Calculated properties

crystal, symmetry, system, theory, energy of substitution [eV]
tin(IV) sulfide, I41/amd, "Cl dopant on a S site, site fraction 1/16", PET-OMAD-S (machine-learned potential), -0.7